First-principles data

Calculations on a surface Cu atom (bonded to 8 Cu, and to Cl of the adsorbate; level with the adsorbate-free surface's top heavy atom; one of 8 alike) beside reacted Cl2 (split into 2 × Cl (on Cu)) on adsorbate-free Cu(100) (coverage 0.99 per nm²) with r2SCAN+rVV10 (remark: other products may be lower) yield a shortest bond length Cu-Cu of 2.46 Å, a longest bond length Cu-Cu of 2.59 Å and a bond length Cu-Cl (to the adsorbate) of 2.46 Å.